## Si(001)-2×1, clean, simulated with four surface dimers per cell, neutral S atom on Si's site, 1.18 nm² cell
r²SCAN+rVV10 results
remark: this method missed its lab check; includes a rearrangement of the surface
ΔE(9→4) between dimer rows, negative when favorable: -0.30 eV
energy change on moving the atom from the ninth to the fourth layer, beneath a dimer row: -1.88 eV